Computed values

trigonal NiRaIO₆ (P312) / r2SCAN / ρ: 6.17 g cm⁻³ / formation energy ΔEcp relative to the most competing phases: -30 meV per atom / cohesive energy: 3.98 eV per atom
orthorhombic IrUSi (Cmcm) / r2SCAN / ρ: 13.28 g cm⁻³ / cohesive energy: 6.58 eV per atom / N(EF): 0.694 per eV per atom
rhombohedral MnPbI₄ (R-3m) / r²SCAN+rVV10 / ρ: 5.67 g cm⁻³ / formation energy ΔEcp relative to the most competing phases: 26 meV per atom / cohesive energy: 2.81 eV per atom
Ni8GaSi (P4/m) / r²SCAN+rVV10 / ρ: 8.87 g cm⁻³ / cohesive energy: 4.96 eV per atom / N(EF): 0.87 per eV per atom
LaMnPO (P4/nmm) / r2SCAN / ρ: 5.49 g cm⁻³ / formation energy ΔEcp relative to the most competing phases: -162 meV per atom / cohesive energy: 5.58 eV per atom
orthorhombic Pd₂MnF₆ (Pnnm) / r²SCAN+U / ρ: 5.13 g cm⁻³ / formation energy ΔEcp relative to the most competing phases: 10 meV per atom
monoclinic Zr₂NiNaF₁₁ (C2/m) / PBE / ρ: 3.59 g cm⁻³ / formation energy ΔEcp relative to the most competing phases: -9 meV per atom / cohesive energy: 5.29 eV per atom
triclinic Au₃BiI₄Br₂ (P-1) / r²SCAN+rVV10 / ρ: 6.88 g cm⁻³ / formation energy ΔEcp relative to the most competing phases: 33 meV per atom / cohesive energy: 2.55 eV per atom
orthorhombic Zn(OH)₂·H₂O (Pna2₁) / r²SCAN+rVV10 / ρ: 3.02 g cm⁻³ / formation energy ΔEcp relative to the most competing phases: 25 meV per atom / cohesive energy: 3.64 eV per atom
tetragonal Ru₂MgSi₂ (I4/mmm) / r2SCAN / ρ: 5.99 g cm⁻³ / formation energy ΔEcp relative to the most competing phases: 33 meV per atom / cohesive energy: 5.27 eV per atom / N(EF): 0.19 per eV per atom
orthorhombic CrKF₃ (Fmmm) / r²SCAN+U / ρ: 3.39 g cm⁻³ / formation energy ΔEcp relative to the most competing phases: 71 meV per atom
tetragonal GaMnLa (P4/nmm) / r2SCAN / ρ: 6.17 g cm⁻³ / formation energy ΔEcp relative to the most competing phases: -7 meV per atom / cohesive energy: 3.80 eV per atom / N(EF): 0.42 per eV per atom
orthorhombic Pd₃MnCsAs₂ (Pnma) / r²SCAN+rVV10 / ρ: 7.23 g cm⁻³ / formation energy ΔEcp relative to the most competing phases: 74 meV per atom / cohesive energy: 3.86 eV per atom / N(EF): 0.41 per eV per atom
T2-Ta₅SiB₂ (I4/mcm) / PBE / ρ: 14.03 g cm⁻³ / cohesive energy: 7.89 eV per atom / N(EF): 0.33 per eV per atom
Heusler GaCo₂Sc / r2SCAN / ρ: 7.27 g cm⁻³ / formation energy ΔEcp relative to the most competing phases: 39 meV per atom / cohesive energy: 4.43 eV per atom / N(EF): 0.42 per eV per atom
chalcopyrite BeGeAs₂ / r2SCAN / ρ: 4.86 g cm⁻³ / formation energy ΔEcp relative to the most competing phases: -66 meV per atom / cohesive energy: 3.60 eV per atom